At the scalar-relativistic r2SCAN level, the Ti–Ag pair (neutral atoms, isolated) (lowest-lying electronic state obtained) shows a HOMO level at 2 Å separation of -3.63 eV, a HOMO level at 2.2 Å separation of -3.63 eV and a HOMO level at 2.4 Å separation of -3.67 eV.